When Ba$_5$Mn$_3$Ru$_2$O$_{15}$ in R$\bar{3}$m is calculated with r2SCAN+U, the maximum on-site magnetic moment is 4.02 Bohr magnetons, the magnetisation μ$_{0M}$ is 0.00 T and the energy gain of the FM state over the most stable alternative spin configuration is -14.9 meV per magnetic atom.

We ran r²SCAN on Ba$_4$CoS$_5$ in P4/nmm and found that its maximum on-site magnetic moment is 2.19 Bohr magnetons, its magnetisation μ$_{0M}$ is 0.00 T, its magnitude of the spin polarization at the Fermi level is 0.00 % and its energy gain of the FM state over the most stable alternative spin configuration is -127 meV per magnetic atom.

We ran r²SCAN on Nb$_3$C$_3$Sb in Pmmm (remark: the magnetic order is undecided) and found that its maximum on-site magnetic moment is 0.10 Bohr magnetons, its magnetisation μ$_{0M}$ is 0.02 T, its magnitude of the spin polarization at the Fermi level is 1 % and its energy gain of the FM state over the most stable alternative spin configuration is 1 meV per magnetic atom.

We ran r2SCAN+U on Mn$_3$Si$_2$O$_{10}$ in Pnnm and found that its maximum on-site magnetic moment is 2.50 Bohr magnetons, its magnetisation μ$_{0M}$ is 0.27 T and its energy gain of the FM state over the most stable alternative spin configuration is -21 meV per magnetic atom.

We ran r2SCAN+U on Mn$_2$Au$_2$O$_5$ in P$\bar{1}$ and found that its maximum on-site magnetic moment is 2.71 Bohr magnetons, its magnetisation μ$_{0M}$ is 0.00 T and its energy gain of the FM state over the most stable alternative spin configuration is -2 meV per magnetic atom.

When VCrCo$_2$Si$_2$ in P2$_1$/m is calculated with r²SCAN, the maximum on-site magnetic moment is 2.73 Bohr magnetons, the magnetisation μ$_{0M}$ is 0.00 T and the magnitude of the spin polarization at the Fermi level is 0.00 %.

We ran r2SCAN+rVV10 on MoO$_2$F in P4/mmm and found that its maximum on-site magnetic moment is 0.38 Bohr magnetons, its magnetisation μ$_{0M}$ is 0.00 T, its magnitude of the spin polarization at the Fermi level is 0.00 % and its energy gain of the FM state over the most stable alternative spin configuration is -21 meV per magnetic atom.

We ran PBEsol on VMo$_2$MnB$_8$ in R3m and found that its maximum on-site magnetic moment is 1.80 Bohr magnetons, its magnetisation μ$_{0M}$ is 0.20 T, its magnitude of the spin polarization at the Fermi level is 14 % and its energy gain of the FM state over the most stable alternative spin configuration is 9 meV per magnetic atom.

When Mn$_3$FeAl$_{11}$ in P1 is calculated with r²SCAN, the maximum on-site magnetic moment is 2.55 Bohr magnetons, the magnetisation μ$_{0M}$ is 0.15 T and the magnitude of the spin polarization at the Fermi level is 24 %.

When Fe2Se3 in C2/c is calculated with r²SCAN, the maximum on-site magnetic moment is 3.24 Bohr magnetons, the magnetisation μ$_{0M}$ is 0.00 T and the energy gain of the FM state over the most stable alternative spin configuration is -365 meV per magnetic atom.

We ran r²SCAN on Fe$_3$Pt$_2$ in P4/mmm and found that its maximum on-site magnetic moment is 3.31 Bohr magnetons, its magnetisation μ$_{0M}$ is 1.72 T, its magnitude of the spin polarization at the Fermi level is 60 % and its energy gain of the FM state over the most stable alternative spin configuration is 5 meV per magnetic atom.

We ran r2SCAN+U on YFeSc2O6 in P21 and found that its maximum on-site magnetic moment is 3.99 Bohr magnetons, its magnetisation μ$_{0M}$ is 0.00 T and its energy gain of the FM state over the most stable alternative spin configuration is -4 meV per magnetic atom.

When CaCuO$_2$ in P6$_1$22 is calculated with r2SCAN+U, the maximum on-site magnetic moment is 0.60 Bohr magnetons, the magnetisation μ$_{0M}$ is 0.00 T and the energy gain of the FM state over the most stable alternative spin configuration is -122 meV per magnetic atom. In experiments on CaCuO2 (P4/mmm), the ordered moment is 0.51 μB (for Cu).

We ran r²SCAN on NbFe$_4$Al$_7$ in P4/mmm and found that its maximum on-site magnetic moment is 2.37 Bohr magnetons, its magnetisation μ$_{0M}$ is 0.11 T and its magnitude of the spin polarization at the Fermi level is 13 %.

We ran r2SCAN+U+rVV10 on Cr$_2$Ge$_3$O$_{10}$ in Cm and found that its maximum on-site magnetic moment is 1.86 Bohr magnetons, its magnetisation μ$_{0M}$ is 0.33 T and its energy gain of the FM state over the most stable alternative spin configuration is 8 meV per magnetic atom.

When Mn$_2$Ti$_3$N$_5$ in I4/mmm is calculated with r²SCAN, the maximum on-site magnetic moment is 3.33 Bohr magnetons, the magnetisation μ$_{0M}$ is 0.00 T, the magnitude of the spin polarization at the Fermi level is 0.00 % and the energy gain of the FM state over the most stable alternative spin configuration is -58.7 meV per magnetic atom.

We ran r2SCAN+U on InV$_5$O$_{12}$ in C2/c and found that its maximum on-site magnetic moment is 1.47 Bohr magnetons, its magnetisation μ$_{0M}$ is 0.00 T and its energy gain of the FM state over the most stable alternative spin configuration is -3 meV per magnetic atom.

We ran r2SCAN+U on NiSeO$_3$ (nickel selenite) in Pnma and found that its maximum on-site magnetic moment is 1.71 Bohr magnetons, its magnetisation μ$_{0M}$ is 0.00 T and its energy gain of the FM state over the most stable alternative spin configuration is -19 meV per magnetic atom. In experiments on it, the ordered moment is 2.11 μB (perovskite, for Ni, 2.3 K, neutron powder diffraction).

We ran r2SCAN+rVV10 on Rb$_3$Cr$_2$Se$_4$ in C2/c (remark: the magnetic order is undecided) and found that its maximum on-site magnetic moment is 3.20 Bohr magnetons, its magnetisation μ$_{0M}$ is 0.29 T and its energy gain of the FM state over the most stable alternative spin configuration is 2 meV per magnetic atom.

We ran r²SCAN on V$_7$Cr$_3$B$_{16}$ in Pmm2 and found that its maximum on-site magnetic moment is 1.20 Bohr magnetons, its magnetisation μ$_{0M}$ is 0.00 T, its magnitude of the spin polarization at the Fermi level is 0.00 % and its energy gain of the FM state over the most stable alternative spin configuration is -57 meV per magnetic atom.

When V$_2$MoSe$_6$ in P6$_3$/mmc is calculated with r2SCAN+rVV10 (remark: the magnetic order is undecided), the maximum on-site magnetic moment is 1.04 Bohr magnetons, the magnetisation μ$_{0M}$ is 0.00 T and the energy gain of the FM state over the most stable alternative spin configuration is -1 meV per magnetic atom.

When Nb$_2$Fe$_3$Co in R$\bar{3}$m is calculated with r²SCAN, the maximum on-site magnetic moment is 2.63 Bohr magnetons, the magnetisation μ$_{0M}$ is 1.34 T, the magnitude of the spin polarization at the Fermi level is 19 % and the energy gain of the FM state over the most stable alternative spin configuration is 9 meV per magnetic atom.

We ran r²SCAN on Pr$_5$GdO$_8$ in P3m1 (remark: 4f moments left out) and found that its maximum on-site magnetic moment is 6.89 Bohr magnetons, its magnetisation μ$_{0M}$ is 0.00 T and its energy gain of the FM state over the most stable alternative spin configuration is -17 meV per magnetic atom.

We ran r2SCAN+U on CsAgCoF$_6$ in P$\bar{1}$ and found that its maximum on-site magnetic moment is 3.08 Bohr magnetons, its magnetisation μ$_{0M}$ is 0.00 T and its energy gain of the FM state over the most stable alternative spin configuration is -42 meV per magnetic atom.

We ran HSE06 on BaLaMnF7 in P21/c (remark: the magnetic order is undecided) and found that its maximum on-site magnetic moment is 4.27 Bohr magnetons, its magnetisation μ$_{0M}$ is 0.39 T and its energy gain of the FM state over the most stable alternative spin configuration is 0.0 meV per magnetic atom.

We ran PBEsol on Ti$_2$Fe$_3$Al in R$\bar{3}$m and found that its maximum on-site magnetic moment is 1.47 Bohr magnetons, its magnetisation μ$_{0M}$ is 0.49 T, its magnitude of the spin polarization at the Fermi level is 34 % and its energy gain of the FM state over the most stable alternative spin configuration is 8 meV per magnetic atom.

When NiRuTaO$_6$ in Cmmm is calculated with r2SCAN+U, the maximum on-site magnetic moment is 1.67 Bohr magnetons, the magnetisation μ$_{0M}$ is 0.00 T and the energy gain of the FM state over the most stable alternative spin configuration is -97 meV per magnetic atom.

When LiMn$_2$RhPt$_2$ in P4/mmm is calculated with r²SCAN, the maximum on-site magnetic moment is 3.89 Bohr magnetons, the magnetisation μ$_{0M}$ is 0.00 T, the magnitude of the spin polarization at the Fermi level is 0.00 % and the energy gain of the FM state over the most stable alternative spin configuration is -197 meV per magnetic atom.

We ran r2SCAN+rVV10 on IrTaO$_5$ in P$\bar{1}$ and found that its maximum on-site magnetic moment is 0.61 Bohr magnetons, its magnetisation μ$_{0M}$ is 0.00 T, its magnitude of the spin polarization at the Fermi level is 0.00 % and its energy gain of the FM state over the most stable alternative spin configuration is -23 meV per magnetic atom.

We ran r²SCAN on Ti$_2$Co$_6$NiSi$_3$ in P$\bar{3}$m1 and found that its maximum on-site magnetic moment is 1.43 Bohr magnetons, its magnetisation μ$_{0M}$ is 0.65 T, its magnitude of the spin polarization at the Fermi level is 3 % and its energy gain of the FM state over the most stable alternative spin configuration is 52 meV per magnetic atom.

When TiIrF$_5$ in P4/nmm is calculated with r2SCAN+U (remark: the magnetic order is undecided), the maximum on-site magnetic moment is 0.47 Bohr magnetons, the magnetisation μ$_{0M}$ is 0.08 T, the magnitude of the spin polarization at the Fermi level is 61 % and the energy gain of the FM state over the most stable alternative spin configuration is 0.0 meV per magnetic atom.

We ran r2SCAN+U on Ca4MgFe8O17 in C2 and found that its maximum on-site magnetic moment is 3.97 Bohr magnetons, its magnetisation μ$_{0M}$ is 0.33 T and its energy gain of the FM state over the most stable alternative spin configuration is -132 meV per magnetic atom.